We ran PBEsol on Cd$_{2}$ZnPd$_{6}$V$_{3}$ in Cmmm and found that its cell volume per atom is 15 Å^3/atom.
When RbCsH$_{2}$I$_{4}$ in I422 is calculated with vdW-DF3-opt2 (remark: without LO-TO splitting), the ω$_{max}$(Γ) is 802 cm⁻¹.
We ran SevenNet-0 (machine-learned potential) on Ga2Al3O8 in C2/m and found that its K$_{0}$ is 161 GPa.
When NiCuO$_{2}$ in C2/m is calculated with SevenNet-l3i5 (machine-learned potential), the cell volume per atom is 10 Å^3/atom.
We ran GFN1-xTB (tight binding) on ordered Sn$_{0.375}$Ge$_{0.625}$ in Amm2 and found that its lowest zone-centre optic mode frequency (negative when imaginary) is 38.44 cm⁻¹.
We ran PBEsol on TiTaSi$_{4}$ in Amm2 and found that its ΔE$_{f}$ is -0.5 eV/atom.
When K$_{3}$CsH$_{3}$Br in Pmmm is calculated with PET-MAD-S 1.6 (machine-learned potential), the modulus of rigidity (Hill average) is 6.84 GPa, the isotropic Young's modulus in the Voigt–Reuss–Hill (VRH) scheme is 17.46 GPa, the maximum zone-centre phonon frequency ω$_{max}$ of the modelled cell is 702.4 cm⁻¹, the isotropic Poisson ratio (VRH) is 0.277, the polycrystalline longitudinal sound velocity is 3.061 km s⁻¹ and the aggregate shear-wave velocity V$_{S}$ is 1.701 km s⁻¹.
We ran PBEsol on potassium nitrite in Cm and found that its lowest zone-centre optic mode frequency (negative when imaginary) is 94.52 cm⁻¹.